First-principles data

With DFT (PBEsol), we obtain for CuZrP2 (P4/nmm) a calculated VBM–CBM gap of 0.00 eV. Calculations on Cs$_2$SnF$_6$ (Fm-3m) with evGW@r2SCAN yield a calculated VBM–CBM gap of 11.43 eV.